## hafnium zirconate (HfZrO$_{4}$) (#7), Al–Si defect pair ($\mathrm{Al_{Hf}}$–$\mathrm{Si_{Hf}}$), polar orthorhombic phase, Hf and Zr in alternate (001) planes, charge 0, spin 1/2, about C1 symmetry, nucleus: O with 1 Al at 1.83 Å and 1 Zr at 2.15 Å, with the most spin
r2SCAN on HSE06 geometries results
remark: a lower, rearranged state exists; in a test radical the isotropic part was over 25% off the all-electron value
a$_{iso}$(¹⁷O): -86.4 MHz
electron–nuclear dipolar coupling constant T for ¹⁷O (A∥ = A$_{iso}$ + 2T): -104 MHz

## monoclinic hafnium(IV) oxide, Sn–W defect pair ($\mathrm{Sn_{Hf}}$–$\mathrm{W_{Hf}}$), charge +1, spin 1/2, about C1 symmetry, nucleus: O with 1 W at 1.93 Å and 2 Hf at 2.17 Å, 1.93 Å from the atom with the most spin
DD-PBE0 on HSE06 geometries results
a$_{iso}$(¹⁷O): 3.40 MHz
electron–nuclear dipolar coupling constant T for ¹⁷O (A∥ = A$_{iso}$ + 2T): -6.06 MHz
spin-up minus spin-down electron count in the atom's Voronoi cell: 0.033 electrons

## rutile TiO2 (P42/mnm), Pd on Ti's site, charge +1, spin 1/2, about C1 symmetry, nucleus: O with 3 Ti at 1.92 to 2.03 Å, 2.74 Å from the atom with the most spin, mean of 2 alike
HSE06 results
remark: a lower, rearranged state exists
a$_{iso}$(¹⁷O): -5.79 MHz
electron–nuclear dipolar coupling constant T for ¹⁷O (A∥ = A$_{iso}$ + 2T): -5.00 MHz
C$_{Q}$(¹⁷O): 1.89 MHz
quadrupole asymmetry parameter: 0.81
spin-up minus spin-down electron count in the atom's Voronoi cell: 0.027 electrons
N$_{s}$↑ − N$_{s}$↓ in the atom's PAW sphere: 0.001 electrons

## alpha-Al2O3 (R-3c), C on Al's site next to La on Al's site, charge 0, spin 1/2, about C1 symmetry, nucleus: O with 1 C at 1.42 Å and 3 Al at 1.90 to 2.11 Å, 1.42 Å from the atom with the most spin
r2SCAN on HSE06 geometries results
remark: in a test radical the isotropic part was over 25% off the all-electron value
a$_{iso}$(¹⁷O): -43.3 MHz
electron–nuclear dipolar coupling constant T for ¹⁷O (A∥ = A$_{iso}$ + 2T): -10.9 MHz

## cubic indium monophosphide (#216), O–O defect pair ($\mathrm{O_{P}}$–$\mathrm{O_{P}}$), charge +1, spin 1/2, about Cs symmetry, nucleus: O with 4 In at 2.27 to 2.43 Å, part of the defect, 2.43 Å from the atom with the most spin
DD-PBE0 on HSE06 geometries results
remark: this charge is never the stable one
a$_{iso}$(¹⁷O): -104 MHz
electron–nuclear dipolar coupling constant T for ¹⁷O (A∥ = A$_{iso}$ + 2T): -8.78 MHz
C$_{Q}$(¹⁷O): 1.50 MHz
spin-up minus spin-down electron count in the atom's Voronoi cell: 0.084 electrons

## rutile SnO2 (P42/mnm), Al on Sn's site next to N on O's site, charge -1, spin 1/2, about C2v symmetry, nucleus: O with 3 Sn at 2.06 to 2.08 Å, 2.99 Å from the atom with the most spin, mean of 4 alike
r2SCAN on HSE06 geometries results
remark: in a test radical the isotropic part was over 25% off the all-electron value
a$_{iso}$(¹⁷O): -2.46 MHz
electron–nuclear dipolar coupling constant T for ¹⁷O (A∥ = A$_{iso}$ + 2T): -2.24 MHz

## zircon-type hafnium(IV) silicate, La–La defect pair ($\mathrm{La_{Hf}}$–$\mathrm{La_{Hf}}$), charge -1, spin 1/2, about C2h symmetry, nucleus: O with 1 Si at 1.61 Å, 1 Hf at 2.16 Å and 1 La at 2.27 Å, 4.18 Å from the atom with the most spin, mean of 2 alike
PBEsol on HSE06 geometries results
a$_{iso}$(¹⁷O): -5.56 MHz
electron–nuclear dipolar coupling constant T for ¹⁷O (A∥ = A$_{iso}$ + 2T): -9.55 MHz
spin-up minus spin-down electron count in the atom's Voronoi cell: 0.059 electrons

## m-zirconium(IV) oxide, Mg–Nb defect pair ($\mathrm{Mg_{Zr}}$–$\mathrm{Nb_{Zr}}$), charge -2, spin 1/2, about C1 symmetry, nucleus: O with 1 Nb at 2.01 Å and 2 Zr at 2.09 to 2.14 Å, 2.01 Å from the atom with the most spin
HSE06 results
a$_{iso}$(¹⁷O): 3.74 MHz
electron–nuclear dipolar coupling constant T for ¹⁷O (A∥ = A$_{iso}$ + 2T): -3.35 MHz
spin-up minus spin-down electron count in the atom's Voronoi cell: 0.027 electrons
N$_{p}$↑ − N$_{p}$↓ in the atom's PAW sphere: 0.001 electrons

## beta-Ga2O3 (C2/m), Sr on Ga's site, charge +2, spin 3/2, on the Ga site with 6 O at a mean 2.00 Å, about Cs symmetry, nucleus: O with 2 Ga at 1.88 to 2.04 Å and 1 Sr at 2.39 Å, with the most spin, mean of 2 alike
PBEsol on HSE06 geometries results
remark: a lower, rearranged state exists; a state with opposed spins is lower; the ground state is unsure
a$_{iso}$(¹⁷O): -20.4 MHz
electron–nuclear dipolar coupling constant T for ¹⁷O (A∥ = A$_{iso}$ + 2T): -23.5 MHz
C$_{Q}$(¹⁷O): -6.30 MHz
spin-up minus spin-down electron count in the atom's Voronoi cell: 0.473 electrons

## B1 magnesium monoxide, S on the O site ($\mathrm{S_{O}}$), charge +3, spin 1/2, about C1 symmetry, nucleus: O with 6 Mg at 2.09 to 2.18 Å, 3.14 Å from the atom with the most spin
PBEsol on HSE06 geometries results
remark: this charge is never the stable one
a$_{iso}$(¹⁷O): -1.06 MHz
electron–nuclear dipolar coupling constant T for ¹⁷O (A∥ = A$_{iso}$ + 2T): -4.58 MHz
C$_{Q}$(¹⁷O): 1.10 MHz
spin-up minus spin-down electron count in the atom's Voronoi cell: 0.029 electrons

## B4 zinc monoxide, Ag–N defect pair ($\mathrm{Ag_{Zn}}$–$\mathrm{N_{O}}$), charge +3, spin 1/2, about Cs symmetry, nucleus: O with 1 N at 1.23 Å, 1.23 Å from the atom with the most spin
PBEsol on HSE06 geometries results
a$_{iso}$(¹⁷O): -9.36 MHz
electron–nuclear dipolar coupling constant T for ¹⁷O (A∥ = A$_{iso}$ + 2T): -44.8 MHz
C$_{Q}$(¹⁷O): -6.09 MHz
spin-up minus spin-down electron count in the atom's Voronoi cell: 0.292 electrons

## 3C-gallium monophosphide, O–Zn defect pair ($\mathrm{O_{P}}$–$\mathrm{Zn_{Ga}}$), charge -1, spin 1/2, about Cs symmetry, nucleus: O with 2 Ga at 1.94 Å and 1 Zn at 2.12 Å, part of the defect, 2.75 Å from the atom with the most spin
r2SCAN on HSE06 geometries results
remark: this charge is never the stable one; in a test radical the isotropic part was over 25% off the all-electron value
a$_{iso}$(¹⁷O): -176 MHz
electron–nuclear dipolar coupling constant T for ¹⁷O (A∥ = A$_{iso}$ + 2T): -8.62 MHz

## cubic yttrium sesquioxide, Ge–H defect pair ($\mathrm{Ge_{Y}}$–$\mathrm{H_{i}}$), charge +1, spin 1/2, on the Y site with 6 O at a mean 2.28 Å, about C1 symmetry, nucleus: O with 1 H at 0.98 Å and 3 Y at 2.25 to 2.38 Å, 3.07 Å from the atom with the most spin
PBEsol on HSE06 geometries results
remark: this charge is never the stable one
a$_{iso}$(¹⁷O): -32.4 MHz
electron–nuclear dipolar coupling constant T for ¹⁷O (A∥ = A$_{iso}$ + 2T): -9.26 MHz
C$_{Q}$(¹⁷O): -6.71 MHz
spin-up minus spin-down electron count in the atom's Voronoi cell: 0.052 electrons

## zircon (ZrSiO$_{4}$), Y on the Zr site ($\mathrm{Y_{Zr}}$), charge 0, spin 1/2, about C1 symmetry, nucleus: O with 1 Si at 1.60 Å, 1 Zr at 2.16 Å and 1 Y at 2.37 Å, 2.46 Å from the atom with the most spin
r2SCAN on HSE06 geometries results
remark: the defect's images may have set the spin's place; in a test radical the isotropic part was over 25% off the all-electron value
a$_{iso}$(¹⁷O): -7.98 MHz
electron–nuclear dipolar coupling constant T for ¹⁷O (A∥ = A$_{iso}$ + 2T): -14.5 MHz

## alpha-quartz silicon(IV) oxide, Pb on the Si site ($\mathrm{Pb_{Si}}$), charge -1, spin 1/2, about C1 symmetry, nucleus: O with 2 Si at 1.62 Å, 3.28 Å from the atom with the most spin
r2SCAN on HSE06 geometries results
remark: in a test radical the isotropic part was over 25% off the all-electron value
a$_{iso}$(¹⁷O): -10.6 MHz
electron–nuclear dipolar coupling constant T for ¹⁷O (A∥ = A$_{iso}$ + 2T): -1.19 MHz

## rutile GeO2 (P42/mnm), Mn on Ge's site, charge -1, spin 2, about D2h symmetry, nucleus: O with 2 Ge at 1.85 to 1.87 Å and 1 Mn at 1.92 Å, 1.92 Å from the atom with the most spin, mean of 4 alike
r2SCAN on HSE06 geometries results
remark: in a test radical the isotropic part was over 25% off the all-electron value
a$_{iso}$(¹⁷O): -2.30 MHz
electron–nuclear dipolar coupling constant T for ¹⁷O (A∥ = A$_{iso}$ + 2T): -1.30 MHz